Task: estimate the r2SCAN+rVV10 result for CdZnCl4 [C2/m].
Answer: computed band-gap energy 4.26 eV

Task: estimate the PBE result for Sc$_5$Pd$_2$Pt$_8$Al$_5$ [I4/m, no. 87].
Answer: incompressibility 142 GPa

Task: estimate the r2SCAN+U result for Mn2O3 [C2/c].
Answer: energy of the lowest non-ferromagnetic order relative to the ferromagnetic state 4 meV per magnetic atom

Task: estimate the HSEsol result for BaCdSiS$_4$ [I222, no. 23].
Answer: magnetic moment 0.00 Bohr magnetons per atom

Task: estimate the r2SCAN+rVV10 result for Pb$_3$PO$_2$F$_7$ [Amm2, no. 38].
Answer: magnetic moment 0.00 Bohr magnetons per atom

Task: estimate the r2SCAN+U result for K$_3$Na$_2$Mn$_3$F$_{12}$ [Pmm2, no. 25].
Answer: maximum local magnetic moment 4.08 μB, magnetisation μ$_{0M}$ 0.21 T, absolute spin polarisation at the Fermi level 21 % and energy of the lowest non-ferromagnetic order relative to the ferromagnetic state -12 meV per magnetic atom

Task: estimate the HSEsol result for Cs$_2$NaGaP$_2$ [Ibam, no. 72].
Answer: computed band-gap energy 2.11 eV

Q: What does r2SCAN+U give for MnVO4 [Imma]?
A: The maximum local magnetic moment is 3.28 μB, the magnetisation μ$_{0M}$ is 0.00 T and the energy of the lowest non-ferromagnetic order relative to the ferromagnetic state is -36 meV per magnetic atom.

Task: estimate the r2SCAN+U fit to orders result for MgNi$_2$O$_4$ [Imma, no. 74] (transition: Néel).
Answer: mean-field Néel temperature T_N from energy mapping 421 K, Curie–Weiss temperature Θ$_{CW}$ from exchange parameters fitted to magnetic orderings -484 K, width of the magnon spectrum from mapping the energies of magnetic orders onto a spin model 110 meV and magnon velocity from energy mapping 40.5 km s⁻¹

Task: estimate the r2SCAN result for YCuZnAs2 [P3m1].
Answer: magnetic moment 0.00 Bohr magnetons per atom

Task: estimate the r2SCAN linear response, Monte Carlo result for LuFeCo [Imma] (transition: Curie).
Answer: Curie temperature from linear-response exchange parameters 1239 K

Task: estimate the PBE result for Ge$_2$ON$_2$ [Cmc2$_1$, no. 36].
Answer: magnetic moment 0.00 Bohr magnetons per atom